Cl atom loss from gaseous MoOCl(NH2) to form MoO(NH2) was studied in r2SCAN-D4//ωB97X-D3(BJ) (remark: not checked against measurements; a ground state's spin is unsure), where its bond strength (BDE, 0 K) equals 4.45 eV.
Within B2GP-PLYP-D3(BJ)//ωB97X-D3(BJ), the gas-phase dissociation MeCHO → HCO + CH3 (parent molecule: acetaldehyde) (remark: not checked against measurements) is found to have a bond strength (BDE, 0 K) of 3.47 eV.
Within PBE0-D3(BJ)//ωB97X-D3(BJ), the gas-phase dissociation WS → W + S (remark: not checked against measurements; includes a large, rough spin-orbit shift; a ground state's spin is unsure) is found to have a bond strength (BDE, 0 K) of 4.73 eV.
Within CCSD(T)//ωB97X-D3(BJ), F atom loss from gaseous PF3 to form PF2 (remark: not checked against measurements) is found to have a bond strength (BDE, 0 K) of 5.65 eV.